intermetallic NiAl (#221), sheared along [001] on the (110) plane with hydrostatic pressure held at 8 GPa, remaining stresses relaxed, stress and strain referenced to the hydrostatically compressed crystal
functional: PBEsol
remark: past the first instability in r2SCAN
Cauchy shear stress at 21% shear strain: 19.6 GPa
Cauchy shear stress at 24.5% shear strain: 19.9 GPa
Cauchy shear stress at 28% shear strain: 19.7 GPa
Cauchy shear stress at 31.5% shear strain: 18.8 GPa